First-principles data

formula; space group; system; theory; remark; result
aminated monoclinic HfO2(001), with 3.8 bridging NH2 and 3.8 bridging OH per nm²; -; (dimethylamino)trimethylsilane adsorbed, 1.06 nm² cell; HSE06-D3(BJ)//r²SCAN+rVV10; "not checked against measurements; the slab has a lower form"; molecular ΔE_ads (negative for binding) -0.86 eV
Si; -; N substitutional, charge 0, spin 1/2, about C3v symmetry, nucleus: N with 3 Si at 1.84 Å, part of the defect, 3.14 Å from the atom with the most spin; PBEsol on HSE06 geometries; -; "¹⁴N Fermi contact hyperfine constant 40.6 MHz; ¹⁴N anisotropic hyperfine constant b (A∥ = a + 2b) 1.35 MHz; ¹⁴N nuclear quadrupole coupling constant -2.67 MHz; Voronoi spin population of the atom 0.061 electrons"
AgCl(100); -; reaction Ag* + NH3(g) → Ag(NH3)* at a top Ag atom (originally bonded to 4 Cl), cell area 1.81 nm²; HSE06-D3(BJ)//r²SCAN+rVV10; "not checked against measurements; the whole slab distorted, so it may not be the real surface"; reaction energy of the ligand's uptake -0.65 eV
TiO2 model cluster Ti(OH)2F-OTi(OH)3 at the second transition state of its titanium–oxygen bond scission by HF in aqueous medium; -; "3 further explicit waters, etchant at 1 mol/L, a path on which the metal first binds the new group; at this point: H transfer"; ωB97M-V/SMD//B3LYP-D4; -; "Ti-O WBO (bond to leaving group) 0.45; q_IAO(central Ti) 1.48 e; IAO partial charge of the leaving oxygen atom -0.79 e"
gaseous SiH3(dmp); -; dmp: 3-dimethylaminopropyl; PBE0-D3(BJ); -; "μ 2.29 D; HOMO level -6.46 eV; calculated ΔE_HOMO-LUMO 6.21 eV; zero-point vibrational energy 507.5 kJ/mol; standard molar entropy at 298 K 395 J/(mol K); harmonic wavenumber of the most intense infrared absorption 2135 cm^-1"
In-O bond breaking by H2O2(aq), without O-O scission, in In2O3 modeled as an In(OH)F(H2O)-OIn(OH)2(H2O) cluster; -; 1 M etchant, 3 more waters treated explicitly, bond from the metal to the incoming group forms first; LC-ωPBE-D3(BJ)/SMD//B3LYP-D4; "this method missed its lab check; includes the metal's uptake of water; the metal may hold too few waters; forms with a further bridge, which can be much lower, were left out"; "complexation free energy at 25 °C (reactant complex minus separated reactants) -38.5 kJ/mol; relative Gibbs energy of TS1 (In-O formation, 25 °C, separated reactants taken as zero) -9.4 kJ/mol; ΔG for forming the first intermediate, with the bond unbroken and a new non-water ligand on the metal, from the separate reactants at 25 °C -33.2 kJ/mol; relative Gibbs energy ΔG of INT2 (bond uncleaved, incoming non-water group bound to the metal, 25 °C, separated reactants as zero) -43.9 kJ/mol; Gibbs energy ΔG at 25 °C of transition state 3 (indium–oxygen bond cleavage accompanied by hydrogen transfer) referenced to infinitely separated reactants 8.0 kJ/mol; ΔGPC relative to isolated reactants (T = 25 °C) -17.3 kJ/mol"
Hf on the Al site at the 180° domain boundary on the (21-30) plane in wurtzite AlN; -; inversion domain boundary (IDB*) stepping via migration of its kinks, kink spacing 2½ cells, +2% biaxial strain normal to the polar axis, q = +1, 82 Å² of wall per defect; r²SCAN on r²SCAN+rVV10 geometries; "not checked against measurements; uncorrected for its images' field, which can attract the wall"; "energy barrier for the domain wall to step through the defect in the easier direction 0.595 eV; barrier to the wall stepping through the defect in the less favourable direction 0.601 eV; overall energy barrier for the domain wall to pass the defect, easier direction 0.948 eV; overall energy barrier for the domain wall to pass the defect, harder direction 0.954 eV"
isolated system of one neutral silicon atom and one neutral platinum atom; -; b = 0 trajectory on the lowest electronic state found, as a function of relative translational energy; scalar-relativistic LDA; not checked against measurements; "distance of closest approach at 1000 eV 0.573 Å; distance of closest approach at 3000 eV 0.4015 Å"
pseudomorphic Nb on monolayer MoS2; -; -; rev-vdW-DF2; "the same calculation in r2SCAN+rVV10 missed its lab check on wetting; the program warned about an electronic state"; adsorption energy per atom of the first monolayer, free-atom reference (positive = exothermic) 5.74 eV
F occupying the oxygen site in underdense a-InGaZnO4 (ρ = 5.53 g cm⁻³); -; O site originally coordinated by Ga (1.90 Å), two Zn (2.02 and 2.12 Å) and In (2.11 Å); DD-PBE0; "a learned potential made the glass; not checked against measurements; one site in one model"; "reaction energy for filling the oxygen vacancy with ½F2 (charge state 0 → +1, Fermi level at the CBM, negative if favorable) -3.85 eV; reaction energy for filling the oxygen vacancy with ½F2 (charge state +2 → +1, Fermi level at the CBM, negative if favorable) -4.59 eV"
amorphous SiO2 film on a β-Ga2O3(010) substrate; -; "Ga atom (bonded to 4 O at 1.78 to 1.86 Å; 0.6 Å into the β-Ga2O3 from the interface) in a stack"; HSE06; one small model of the interface; Ga IAO charge (ground state) 1.19 e
rock salt HfN; Fm-3m; -; TASK; not checked against measurements; "specific Sharvin conductance, (001) plane 1.07 ×10¹⁵ S/m²; specific Sharvin conductance, (110) plane 1.15 ×10¹⁵ S/m²; specific Sharvin conductance, (111) plane 1.18 ×10¹⁵ S/m²; orientation-averaged ballistic conductance per unit area 1.14 ×10¹⁵ S/m²"
RuAl (CsCl prototype), Σ5 (310)[001] symmetric tilt GB, Zn on Al site; -; one Al atom replaced by solute per 0.84 nm² of GB, 2.0 Å from the boundary plane; r2SCAN; not checked against measurements; solute binding energy relative to a substitutional site in bulk RuAl, negative if bound -0.57 eV
an isolated pair of neutral Zr and Bi atoms; -; lowest electronic state found, spin-unrestricted; scalar-relativistic r²SCAN; -; "number of spin-up minus spin-down electrons with the atoms 1.5 Å apart 3; number of spin-up minus spin-down electrons with the atoms 1.6 Å apart 3; number of spin-up minus spin-down electrons with the atoms 1.8 Å apart 3; number of spin-up minus spin-down electrons with the atoms 2 Å apart 3; number of spin-up minus spin-down electrons with the atoms 2.2 Å apart 1; number of spin-up minus spin-down electrons with the atoms 2.4 Å apart 1"
loss of one O atom from adsorbed CH2CO to the W(110) surface, leaving CH2C* and O*; -; -; harmonic transition-state theory on optB88-vdW//rev-vdW-DF2; the same calculation in rev-vdW-DF2 missed its lab check on barriers; "lg(k_fwd/s⁻¹) at 200 °C 10.4; lg(k_fwd/s⁻¹) at 300 °C 11.0; lg(k_fwd/s⁻¹) at 400 °C 11.4; log10 of the reverse rate constant in s⁻¹ at 300 °C, per site at unit coverages -3.6; log₁₀ of the surface reaction probability per collision from the gas phase at 300 °C 0.0"
GaN in the flat-layer P6_3/mmc-type hexagonal structure (planarity imposed), 33.3% of cation sites occupied by Lu; -; fully relaxed Ga32Lu16N48 supercell, one special quasi-random structure; LDA; not checked against measurements; "unit-cell dimension a 3.480 Å; unit-cell edge c 4.620 Å"
HfO2:(Ga,Ta) in the polar Pca2₁ phase, on 12.5% and 12.5% of cation sites respectively; -; 0 GPa, Hf24Ga4Ta4O64 quasirandom supercell, single configuration, single domain, 1-axis on the long axis, 3-axis on the polarization vector as defined from cubic fluorite; PBEsol; not checked against measurements; "elastic constant C44 75 GPa; elastic constant C55 66 GPa; elastic constant C66 104 GPa"
α-Al2O3; -; Fe-on-Al substitution, charge +1, spin 1, about C1 symmetry, nucleus: Al with 6 O at 1.84 to 1.99 Å, 2.81 Å from the atom with the most spin; r²SCAN on HSE06 geometries; -; "²⁷Al quadrupolar coupling constant -1.98 MHz; Voronoi spin population of the atom 0.003 electrons"
self-trapped holes (a peroxide at charge +2) in amorphous In-Ga-Zn oxide (In:Ga:Zn = 2:1:1); -; on atoms within a few Å of an O site at the top of the valence band, originally bonded to Zn at 1.90 Å, Ga at 1.97 Å, In at 2.05 Å; r2SCAN; "a learned potential made the glass; not checked against measurements, and a related check on crystals missed; a single hole may be bound too weakly; one site in one model; the holes would rather be in the valence band"; "double donor level (+2/+1) below Ec 1.34 eV; double donor level (+2/+1) above Ev -0.02 eV"
a-InGaO (In:Ga = 1:2); -; "O atom (bonded to 1 In and 2 Ga; 3.87 Å from the defect) at an O vacancy (charge +2; the missing O was bonded to 4 Ga; nearest metals Ga at 2.1 Å, Ga at 2.1 Å, Ga at 2.1 Å, Ga at 2.2 Å and Ga at 3.3 Å)"; r2SCAN; "such values missed their lab check; a learned potential made the glass"; "¹⁷O NMR quadrupolar coupling parameter C_Q 5.33 MHz; EFG tensor asymmetry 0.29"
interstitial O in amorphous In-Ga-Zn oxide (In:Ga:Zn = 3:1:2); -; charge 0, as a peroxide ion, with O bonded to Ga at 1.89 Å, In at 2.25 Å, and O bonded to In at 2.29 Å, In at 2.31 Å; r2SCAN; a learned potential made the glass; "length of the O-O bond 1.482 Å; highest harmonic wavenumber of the defect with the host atoms frozen 878 cm^-1; mean atoms-in-molecules (AIM) charge of that oxygen -0.72 e"
LaPt intermetallic; Cmcm; grain-boundary-free, perfectly rough surfaces (p = 0), orientationally averaged; RPBE + a Boltzmann size-effect model; "not checked against measurements; its bulk resistivity comes from a calculation that missed its lab check"; "film resistivity ρ at t = 5 nm, T = 295 K 30.6 micro-ohm cm; film resistivity ρ at t = 10 nm, T = 295 K 24.1 micro-ohm cm; film resistivity ρ at t = 20 nm, T = 295 K 20.8 micro-ohm cm; film resistivity ρ at t = 50 nm, T = 295 K 19.0 micro-ohm cm"
amorphous In-Ga-Zn oxide (In:Ga:Zn = 1:4:1); -; "O atom (neighbours Ga at 1.82 Å (which has 3 O), Ga at 1.86 Å (5 O), In at 2.11 Å (6 O); 3.04 Å from the defect) at an O vacancy (charge +1; the missing O was bonded to 1 Ga and 2 Zn; nearest metals Ga at 1.8 Å, Zn at 2.0 Å, Zn at 2.3 Å, Ga at 3.2 Å and Ga at 3.5 Å)"; HSE06 on r²SCAN geometries; "not checked against measurements; a learned potential made the glass; this form is never the stable one in HSE06"; "¹⁷O isotropic hyperfine coupling constant -45.4 MHz; principal ¹⁷O HFCC (smallest in magnitude) -38.9 MHz; intermediate-magnitude principal value of the ¹⁷O hyperfine tensor -39.4 MHz; principal value of A(¹⁷O) with the largest magnitude -58.0 MHz"
CH2C on O-precovered Ir(111) (7.8 O/nm²); -; A = 1.03 nm²; RPBE//rev-vdW-DF2; the same calculation in rev-vdW-DF2 missed its lab check on clean surfaces; "E_f (vs. CH4(g), H2(g)) 3.23 eV; change in adsorption energy relative to the clean surface (positive = weaker binding) 1.14 eV"
an isolated pair of neutral O and Rh atoms; -; lowest electronic state found, relative to the separate atoms; scalar-relativistic LDA; not checked against measurements; "potential energy of interaction with the atoms 1 Å apart 34.00 eV; potential energy of interaction with the atoms 1.1 Å apart 16.82 eV; potential energy of interaction with the atoms 1.2 Å apart 6.433 eV; potential energy of interaction with the atoms 1.3 Å apart -0.020 eV; potential energy of interaction with the atoms 1.4 Å apart -3.711 eV; potential energy of interaction with the atoms 1.5 Å apart -5.632 eV"
Si-Si scission by OH⁻(aq) (Si model cluster: SiF3-Si(SiH3)3); -; 3 additional explicit water molecules, 1 M etchant, associative mechanism; LC-ωPBE-D3(BJ)/SMD//B3LYP-D4; "this method missed its lab check; the change with temperature is unreliable"; log10 of the Eyring rate constant per bond (s⁻¹) at 80 °C and 1 M etchant 4.2
O solute at the fcc Rh Σ5 (001) twist grain boundary; -; A = 0.72 nm² per solute; r2SCAN; not checked against measurements; solute energy at the most stable free-surface site on either side of the fracture, relative to interstitial solution in bulk Rh (negative = segregates) -3.24 eV
SiI3CH2CHCH2(ads) → SiI2CH2CHCH2(ads) + I(ads) on CoSi(100) with mixed Co/Si termination; -; -; rev-vdW-DF2; -; "Si-I separation at the saddle point for the dissociating bond 2.55 Å; magnitude of the TS imaginary frequency with the slab atoms held fixed 40 cm^-1; Q_ads^TS (Bader, net) -0.24 e; change in forward activation energy on including zero-point energy -0.01 eV"
gas-phase reaction AlH2(CH3O) → AlH(CH3O) + H; -; -; a collision-limit estimate on CCSD(T)//PBE0-D3(BJ) with Lindemann falloff; not checked against measurements; log10(k_max / s⁻¹) at 300 °C in 100 Pa N2, with k_max an upper bound on the rate constant -15.7
NiAl intermetallic; Pm-3m; substitutional O (O_Ni) in the off-centre configuration; r²SCAN + defect scattering theory; not checked against measurements; residual resistivity per atomic percent in the dilute limit 12.0 μΩ cm per at.%
HfZrO4; Pc; F on O's site next to a vacancy of O, an ordered alloy, in its lowest form at each charge; HSE06; not checked against measurements; "lowest eigenvalue of the elastic dipole tensor in charge state -3, with the Fermi level at the VBM (positive for lattice expansion) -4.2 eV; second-largest principal value of the elastic dipole tensor Pij at q = -3 with the Fermi level at the valence band edge (positive sign for expansion) 14.5 eV; largest principal elastic dipole component, q = -3, Fermi level referenced to and set at the VBM (positive sign for lattice dilation) 20.7 eV"
loss of one Br atom from adsorbed Al(CH3)2Br to the Mo(110) surface, leaving Al(CH3)2* and Br*; -; -; harmonic transition-state theory on rev-vdW-DF2; "this method missed its lab check on barriers; an earlier saddle may be higher; a reactant or product has no intact minimum"; log10 of the reverse rate constant in s⁻¹ at 300 °C, per site at unit coverages 10.1